According to MACE-MPA-0 (machine-learned potential), OsMnCoSi (F-43m) has an enthalpy of formation of -0.3 eV/atom.

According to HSE06@PBE, Y3NbO7 (Cmmm) (under 10 GPa pressure) has a calculated minimum direct band gap of 4.778 eV.

At the MEAM (force field) level, CoFe (Cmmm) (+1% [001] uniaxial strain) shows an E(ε) − E(0) of 0.798 meV atom⁻¹ and an axial stress under uniaxial loading (tensile positive) of 2.252 GPa.

According to DFT-PBEsol, a 2D slab of Bi2SSeTe (-1.5% in-plane biaxial strain) has a calculated bandgap energy of 1.3 eV.

At the MACE-MPA-0 (machine-learned potential) level, WTa5N6 (C2/m) shows a minimum optical phonon frequency ω_min at the Γ point (imaginary modes negative) of 87.18 1/cm.

At the vdW-DF-cx level, WMoGe2Si2 (P4mm) shows an electronic density of states near the Fermi level (within about 0.2 eV) of 0.159 states/eV per atom.

At the DFT-PBE level, SnGeSi6 (Cm) (-0.8% biaxial strain parallel to (010)) shows a unit-cell edge length a of 13.15 Å, a unit cell dimension b of 4.013 Å, a cell parameter along the c axis of 6.869 Å, a density ρ of 3.349 g/cc, a mean nearest-neighbour distance of 2.392 Å and a shortest bond length from Ge to its first coordination sphere of 2.377 Å.

At the MACE-MPA-0 (machine-learned potential) level, Li2TaAsO6 (R3) shows a C44 of 127.5 GPa, a Poisson's ratio (Voigt–Reuss–Hill average) of 0.201, a vL (polycrystal) of 6.939 km/s, a shear sound speed (polycrystalline) of 4.247 km/s and a Debye temperature (elastic) of 648.9 K.